* Na2Ni3O5 (P-1), start: HSE06: spin-polarised G0W0@HSE06 (with PBEsol+U's spin-orbit coupling added) fundamental gap from one-shot GW on top of HSE06 including spin–orbit effects 0.97 eV, exchange splitting of the conduction band minimum from G0W0 on top of HSE06 including spin-orbit coupling 0.00 eV, E(lowest empty d) − E<sub>CBM</sub> (G₀W₀/HSE06 + SOC) 0.00 eV
* CaV<sub>3</sub>O<sub>5</sub> (Cmcm), start: HSE06: spin-polarised G0W0@HSE06 (with PBEsol+U's spin-orbit coupling added) fundamental gap from one-shot GW on top of HSE06 including spin–orbit effects 1.07 eV, exchange splitting of the conduction band minimum from G0W0 on top of HSE06 including spin-orbit coupling 0.00 eV, E(lowest empty d) − E<sub>CBM</sub> (G₀W₀/HSE06 + SOC) 0.00 eV